Calculated properties

formula & space group & case & functional & defect formation enthalpy ΔH$_{f}$ [eV] \\
\hline
Cd$_{2}$GeSe$_{4}$ & I-4 & neutral interstitial cadmium, pure-element reservoirs, 35-atom supercell & DFT (PBEsol) & 1.38 \\